Computed values

We ran HSE06 hybrid DFT on C_{Al} in InAl₃P₄ (space group #215) (alloy with ordered site occupancies) (remark: a charge may not be stable; this method missed its lab check on levels) and found that its PL FWHM (300 K, hole capture, initial charge 0) is 0.54 eV.